Compound  Symmetry  Case  Method  Mean screening shift of Tl 4f7/2 [eV]
Tl4Nb4O13  Pmma  element: Tl  r2SCAN meta-GGA  1.10